amorphous HfO2 with 2 F substituted for each O at 0.8 per nm², from the bare surface, recoil ejection of Hf from the surface, kick along the outward normal to the Hf atom, which has 5 Hf-O and 1 Hf-F bonds to the surface and lies 1.08 Å below the highest atom, 1.19 nm² cell at 0 K, one trajectory after a recoil of 19.77 eV, the departing fragment being the kicked atoms with any ligands that hung on them, less any that have broken away; r2SCAN molecular dynamics (remark: a learned potential made the glass); restoring force on the departing fragment at 12.97 fs: 6.10 eV/Å; restoring force on the departing fragment at 23.71 fs: 6.05 eV/Å; restoring force on the departing fragment at 37.94 fs: 4.90 eV/Å; restoring force on the departing fragment at 51.05 fs: 1.01 eV/Å; restoring force on the departing fragment at 67.38 fs: 5.45 eV/Å; restoring force on the departing fragment at 84.94 fs: 9.48 eV/Å